Calculated properties

At the ωB97M-V//ωB97X-D3(BJ) level, the gas-phase dissociative ionization e⁻ + NbF5(PMe3) → NbF5 + PMe3⁺ + 2 e⁻ (remark: not checked against measurements) shows a thermodynamic threshold (T = 0 K) of 8.93 eV.

At the HSE06 on r²SCAN geometries level, a Ga atom (with a share of the trapped electrons; neighbours O at 1.83, 1.85 and 1.99 Å; nearest metal Ga at 2.42 Å; 1.27 Å from the defect) at an O vacancy (charge 0; the missing O was bonded to 2 Ga and 1 Zn; nearest metals Ga at 1.3 Å, Ga at 1.5 Å, Zn at 2.6 Å, Zn at 3.1 Å and Zn at 3.1 Å) in amorphous GaZnO_x (Ga/Zn = 1/5) (remark: such values missed their lab check; a learned potential made the glass) shows a quadrupole interaction constant C_Q of the ⁷¹Ga nucleus of 31.2 MHz and an EFG asymmetry parameter η of 0.62.

According to r²SCAN on HSE06 geometries, a lead dopant on an aluminum site (Pb_{Al}) in α-aluminum oxide (space group R-3c, no. 167) (charge 0, spin 1/2, about C3 symmetry, nucleus: O with 3 Al at 1.81 to 1.94 Å and 1 Pb at 2.10 Å, 2.1 Å from the atom with the most spin, mean of 3 alike) (remark: in a test radical the isotropic part was over 25% off the all-electron value) has an isotropic hyperfine interaction with the oxygen-17 nucleus of -93.5 MHz and an anisotropic part b of the ¹⁷O hyperfine interaction (A∥ = a_iso + 2b) of -27.6 MHz.

At the G0W0@ωB97X-D3(BJ)//ωB97X-D3(BJ) level, gaseous TiCl3(NHtBu) (name: (tert-butylamido)trichlorotitanium) (remark: not checked against measurements) shows a binding energy of occupied level 19 counted down from the HOMO, degenerate levels counted once of 24.3 eV, a binding energy of occupied level 20 counted down from the HOMO, degenerate levels counted once of 24.6 eV and a binding energy of occupied level 21 counted down from the HOMO, degenerate levels counted once of 27.9 eV.

At the r2SCAN level, an extra Y atom in amorphous Ta3N5 (charge +3, mean over cells) (remark: a learned potential made the glass) shows a Bader charge of Y at the transition state of migration of 2.06 e, a N↑ − N↓ at the saddle point of migration of 0.0 μB, a shortest interatomic distance to Y at the migration transition state of 2.16 Å and a host strain energy at the saddle point of the hop of 5.62 eV.

At the HSE06 level, the strontium–vacancy complex (Sr_{Zr}–V_{O}) in m-zirconium dioxide (charge -1, spin 1/2, on the O site with 3 Zr at a mean 2.09 Å, about C1 symmetry, nucleus: Zr with 7 O at 2.04 to 2.29 Å, 3.53 Å from the atom with the most spin) (remark: hardly checked against measurements for such a metal; much of the isotropic part may be the PAW potential's error; the isotropic part is numerically unsure by about 3 MHz; the orbital term is left out, and may be large; the isotropic part lacks core polarization) shows a smallest-magnitude principal value of the ⁹¹Zr hyperfine tensor of -8.23 MHz, an A(⁹¹Zr) principal value (middle in magnitude) of -8.91 MHz and a largest-magnitude principal value of the ⁹¹Zr hyperfine tensor of -10.6 MHz.

According to r2SCAN, an O atom (bonded to 1 In, 1 Ga and 1 Zn; 3.22 Å from the defect) at an O vacancy (charge 0; the missing O was bonded to 2 In and 1 Ga; nearest metals In at 1.3 Å, In at 1.8 Å, Ga at 2.9 Å, Zn at 3.3 Å and Zn at 3.5 Å) in a-In–Ga–Zn–O with cation ratio In:Ga:Zn = 1:3:2 (remark: not checked against measurements; a learned potential made the glass; with the core hole its sign may differ) has a ΔEB(O 1s, initial state) with respect to the pristine-film O average of -0.53 eV and an initial-state contribution to the O 1s binding energy shift, referenced to the same atom with no defect present of 0.04 eV.

At the ωB97X-D3(BJ) level, gaseous NbF4(OiPr)⁻ (doublet, anion of: tetrafluoro(isopropoxo)niobium) shows a shortest distance from the central niobium atom to a ligand fluorine atom of 1.909 Å, a max. central atom-ligand distance d(Nb-F) of 2.004 Å, a d(Nb–O) of 1.939 Å, a smallest ∠(F–Nb–F) of 89 degrees, a largest F–Nb–F bond angle of 177 degrees and a minimum bond angle θ(F–Nb–O) of 89 degrees.

According to HSE06 on r²SCAN geometries, O substituting for Si at the 30° Shockley partial in cubic Si (silicon) (space group Fd-3m, no. 227) (Burgers vector 1/6⟨112⟩, line along ⟨110⟩, glide plane (111), core structure: glide set, with its core atoms paired along the line, one defect per 15.4 Å of line) (remark: not checked against measurements) has a thermodynamically stable defect charge state at the core, midgap Fermi level of 0.00 e, a lowest-formation-energy charge state in the bulk crystal, EF at midgap of 0.00 e and an ε(0/-1) − E_VBM in the bulk of 0.81 eV.

According to harmonic transition-state theory on rev-vdW-DF2, the reaction Rh(MeCp)(chd)* + O* → Rh(chd)* + cyclo[C(CH3)(O)CHCHCHCH]* on Rh(100) (chd: 1,3-cyclohexadiene) (remark: this method missed its lab check on barriers; the path may rise further; only an estimate, as no saddle converged) has a lg(k_rev/s⁻¹) at 300 °C, site-normalised, unit coverages of -8.6.

At the r2SCAN level, the fluorine–vacancy complex (F_{C}–V_{C}) in 4H-silicon carbide (space group P63mc, no. 186) (C_k–C_k site pair, M(q = +3) = 0 μ_B, M(q = +2) = 1 μ_B, with the q = +3 state metastable) shows a generalised configuration coordinate offset ΔQ between the +3 and +2 charge states of 1.50 amu^½ Å and a maximum ionic displacement between the +3 and +2 charge states of 0.19 Å.

At the DD-PBE0 level, an O vacancy holding one H in amorphous Sn-Zn oxide (Sn:Zn = 1:1) (mean over sites, Fermi level at the conduction band minimum, against ½O2 and ½H2) (remark: a learned potential made the glass; not checked against measurements) shows a defect formation energy E^f[X^q] for q = +1 of 3.34 eV.

At the r2SCAN level, a Zn atom (bonded to 3 O; 3.05 Å from the defect) at an O vacancy (charge 0; the missing O was bonded to 1 In and 3 Zn; nearest metals Zn at 1.7 Å, Zn at 1.9 Å, Zn at 2.0 Å, In at 2.6 Å and Zn at 3.1 Å) in amorphous InZnO_x (In/Zn = 1/5) (remark: not checked against measurements; a learned potential made the glass; it may ionize in a larger cell; with the core hole its sign may differ) shows a ΔEB(Zn 1s, initial state) with respect to the pristine-film Zn average of 0.79 eV and an initial-state contribution to the Zn 1s binding energy shift, referenced to the same atom with no defect present of -0.06 eV.

At the RPBE ΔSCF on r²SCAN+rVV10 geometries level, a surface Ta atom (bonded to 3 N, and to O of the adsorbate; level with the adsorbate-free surface's top heavy atom) beside reacted MeOH (split into CH3O (on Ta) and H (on Ta)) on bare θ-TaN(0001), ending in Ta (θ = 1.12 nm⁻²) (remark: its lab check passed, but had no case like this; the surface is metastable, as it has a lower form; other products may be lower) shows a tantalum 4f7/2 core-electron binding energy shift (ΔCEBE) from the same level in the substrate of -0.52 eV.

At the LAK on r²SCAN geometries level, a Zn atom (bonded to 6 O; 3.82 Å from the defect) at interstitial H (charge -1; as H on metal; nearest metals Ga at 1.7 Å, Zn at 1.8 Å, Ga at 2.2 Å, Zn at 3.0 Å and Ga at 3.1 Å) in amorphous GaZnO_x (Ga/Zn = 2/1) (remark: such values missed their lab check; a learned potential made the glass; usually not the lowest form at this charge) shows a C_Q (e²qQ/h) of ⁶⁷Zn of 9.4 MHz.

At the rev-vdW-DF2 level, the reaction Hf(cyclo[CCHCHCHCH])(Cp)* → Hf(cyclo[CCHCHCHCH])* + (Cp)* on Hf/N-terminated HfN(100) (remark: DFT didn't follow the whole path) shows a stretched Hf-C bond length in the TS geometry (bond breaking) of 3.90 Å, an imaginary frequency of the transition state (magnitude, rigid slab) of 84 cm^-1, a transition-state net Bader charge of the adsorbate of -0.94 e and a change in forward activation energy on including zero-point energy of -0.01 eV.

At the r2SCAN level, InAlP2 (P-4m2) with Te replacing 1.56% of the P atoms, i.e. 3.4×10²⁰ Te atoms per cm³ (ordered alloy, periodic array of neutral dopants, at the undoped r2SCAN lattice, site symmetry mm2) (remark: not checked against measurements) shows an average Te nearest-neighbor distance of 2.751 Å, a smallest first-neighbour distance around tellurium of 2.676 Å, a longest bond distance from Te to its first coordination shell of 2.826 Å, a Te offset from the regular lattice position of 0.04 Å and an average nearest-neighbor distance of the replaced atom in the undoped crystal of 2.463 Å.

According to RPBE at r²SCAN's lattice, the boron–silicon complex (B_{Si}–Si_{Hf}) in zircon-type hafnium silicate (defect charge -1, Cs point symmetry) has an average distance between the defect B and its 2 neighbouring O atoms in a supercell of 96 lattice sites sampled at a single k-point of 1.454 Å.

At the transition-state theory on HSE06-D3(BJ)//r²SCAN+rVV10 level, the reaction B-N-H* + AlMe3 → B-N-AlMe2* + CH4 (next cycle's ligand exchange; following N-H* + BCl3 → N-BCl2* + HCl and then N-BCl2* + NH3 → N-BCl(NH2)* + HCl and then N-BCl(NH2)* + NH3 → N-B(NH2)2* + HCl; the grafted B is bonded to one NH of the surface) on β-Si3N4(0001) with respective NH2 and NH surface densities of 6.0 and 6.0 nm⁻² (in-plane supercell area of 1.50 nm²) (remark: r2SCAN+rVV10 missed its lab check on barriers) shows a log10 of the number of barrier crossings per second per free site from the gas at 1 Torr and 300 °C of 0.9, a log10 of the number of barrier crossings per second per free site from the gas at 1 Torr and 400 °C of 0.6, a log10 of the rate constant (s⁻¹) for reaction from the adsorbed state at 100 °C of -2.7, a log10 of the rate constant (s⁻¹) for reaction from the adsorbed state at 200 °C of 0.6, a log10 of the rate constant (s⁻¹) for reaction from the adsorbed state at 300 °C of 2.8 and a log10 of the rate constant (s⁻¹) for reaction from the adsorbed state at 400 °C of 4.3.

At the r²SCAN+rVV10//rev-vdW-DF2 level, the reaction Ru(chd)(CO)3* → Ru(cyclo[CH2CHCHCHCHCH])(CO)3* + H* on Ru(10-15) precovered with 1.2 chd per nm² (1.69 nm² cell, chd: 1,3-cyclohexadiene) (remark: the same calculation in rev-vdW-DF2 missed its lab check on clean surfaces' barriers; no saddle, as the path falls straight to the products) shows a highest energy on the proposed pathway, relative to the vapour-phase reactant of -4.26 eV.

At the rev-vdW-DF2 level, an ordered monolayer of the thiol C11H25NS (R-SH → RS* + H*, R = 11-aminoundecyl, H* on a surface anion) on bare AlN(10-10) surface (2.59 × 10¹⁴ molecules/cm², 2 per cell) shows a N_gauche in the tails of 0 per cell, a mean count of surface attachment bonds of 2 per molecule and an average S–Al bond length (molecule–surface) of 2.49 Å.

According to HSE06 ΔSCF on r²SCAN+rVV10 geometries, an N atom (in F4H3N2W; bonded to H, N and W; donating an H bond to O) of the adsorbed product of the step O-WF5* + N2H4 → O-WF4(NHNH2)* + HF (earlier: WF6 binds at O-H and loses F as HF) on α-cristobalite SiO2(101) with 4.9 single silanols per nm² (coverage 0.61 per nm²) (remark: not checked against measurements; the product may have lower forms) has a N 1s core-level shift (CLS) from the line of N with bonds to 2 H and to N in gas-phase N2H4 of -0.23 eV.

According to r2SCAN, an O atom (bonded to 1 Ga and 3 Zn; 3.35 Å from the defect) at an O vacancy (charge 0; the missing O was bonded to 1 Ga and 3 Zn; nearest metals Zn at 1.6 Å, Zn at 1.7 Å, Ga at 1.8 Å, Zn at 2.3 Å and Zn at 3.5 Å) in amorphous Ga-Zn oxide (Ga:Zn = 1:2) (remark: not checked against measurements; a learned potential made the glass; with the core hole its sign may differ) has a ΔEB(O 1s, initial state) with respect to the pristine-film O average of -0.08 eV and an initial-state contribution to the O 1s binding energy shift, referenced to the same atom with no defect present of -0.27 eV.

At the HSE06 level, Li on Ga's site next to a vacancy of O in beta-Ga2O3 (space group C2/m) (charge +1, spin 1/2, on the Ga site with 4 O at a mean 1.84 Å and the O site with 3 Ga at a mean 1.91 Å, about C1 symmetry, nucleus: Ga with 4 O at 1.83 to 1.86 Å, 3.34 Å from the atom with the most spin) (remark: the isotropic part lacks core polarization) shows a smallest-magnitude principal value of the ⁶⁹Ga hyperfine tensor of -15.6 MHz, a middle principal value of A(⁶⁹Ga) by magnitude of -16.8 MHz and a ⁶⁹Ga A-tensor eigenvalue of largest magnitude of -17.2 MHz.

According to r²SCAN+rVV10, a free-standing (001) film of 6 cation layers cut from monoclinic (P21/c) ZrO2 (2×1 cell, bare, doped with 2 Ga for Zr and 1 O vacancy per 54 Å² cell, dopants in the outermost cation layer) (remark: not checked against measurements) has a ⟨ECoN⟩ of Ga of 4.35, an average Ga bond length of 1.913 Å, an average Bader charge on the gallium atoms of 1.91 e, a d_min(Ga–Ga) of 3.57 Å, a nearest oxygen vacancy–gallium distance of 2.25 Å and a mean change of the bond vectors well away from the dopants of 0.01 Å.

According to binary-encounter-Bethe (BEB) theory on G0W0 levels//ωB97X-D3(BJ), gaseous Si(NH2)4 (name: tetraaminosilane) (remark: not checked against measurements) has a total ionisation cross section σ_ion for 70 eV electrons of 14.5 Å², a total ionisation cross section σ_ion for 100 eV electrons of 14.2 Å², a total ionisation cross section σ_ion for 200 eV electrons of 11.3 Å², a total ionisation cross section σ_ion for 500 eV electrons of 6.66 Å² and a total ionisation cross section σ_ion for 1000 eV electrons of 4.04 Å².

According to HSE06//r²SCAN+rVV10, Ge(111) bearing one H per top Ge atom, following adsorption of 3.2 H per nm² (surface area of 1.25 nm² per cell) (remark: a rebuilt layer, which a real surface needn't reach; r2SCAN+rVV10 missed its lab check on level shifts) has a vacuum potential energy step change from the unmodified surface, relative to the deep-slab potential of -0.01 eV.

At the r²SCAN on r²SCAN+rVV10 geometries level, a C atom (bonded to 3 H and N; one of 6 alike) of intact adsorbed ZrCp(NMe2)3 on bare Cu(111) (coverage 0.67 per nm²) shows a C Bader charge (ground state) of 0.32 e, a q_Bader(C) with the core hole (hole charge included) of -0.79 e and an increase in the adsorbate's Bader electron population with the core hole (an overestimate of the charge transfer) of 0.49.

According to DD-PBE0 on HSE06 geometries, the beryllium–vacancy complex (Be_{Ga}–V_{As}) in GaAs (gallium arsenide) (charge +1, spin 1/2, about Cs symmetry, nucleus: Ga with 3 As at 2.40 to 2.41 Å, 4.22 Å from the atom with the most spin, mean of 2 alike) (remark: this charge is never the stable one; the isotropic part lacks core polarization) has an A_iso(⁶⁹Ga) of 21.5 MHz and a ⁶⁹Ga anisotropic hyperfine parameter b (A∥ = a + 2b) of 16.0 MHz.

According to PBEsol on HSE06 geometries, the calcium–magnesium complex (Ca_{Ga}–Mg_{Ga}) in GaN (gallium nitride) (charge 0, spin 1, about C1 symmetry, nucleus: Ga with 4 N at 1.93 to 1.94 Å, 1.93 Å from the atom with the most spin) (remark: the isotropic part lacks core polarization) has an A_iso(⁶⁹Ga) of -37.6 MHz and a ⁶⁹Ga anisotropic hyperfine parameter b (A∥ = a + 2b) of 1.19 MHz.

According to harmonic transition-state theory on rev-vdW-DF2, the reaction ZrCp2Cl2* + AlH2* → ZrCp2Cl* + AlH2Cl* on Al-terminated D023-ZrAl3(110) (remark: this method missed its lab check on barriers; the path may rise further; only an estimate, as no saddle converged) has a common logarithm of the rate constant of the forward reaction in s⁻¹ per site, at 200 °C and unit coverages of 10.1, a common logarithm of the rate constant of the forward reaction in s⁻¹ per site, at 300 °C and unit coverages of 10.5, a common logarithm of the rate constant of the forward reaction in s⁻¹ per site, at 400 °C and unit coverages of 10.7 and a lg(k_rev/s⁻¹) at 300 °C, site-normalised, unit coverages of 5.0.

According to LAK on r²SCAN geometries, an In atom (bonded to 5 O; to 6 O without the defect; 3.85 Å from the defect) at an O vacancy holding two H (charge +2; as one H on metal and a hydroxyl; the missing O was bonded to 3 In and 1 Ga; nearest metals Ga at 1.8 Å, In at 2.2 Å, In at 2.5 Å, In at 2.8 Å and In at 3.6 Å) in amorphous In-Ga-Zn oxide (In:Ga:Zn = 10:1:1) (remark: such values missed their lab check, which had only other elements; a learned potential made the glass; includes a lasting rearrangement of the glass; the sign means little, as η is near 1) has a QCC C_Q for In-115 of 248 MHz.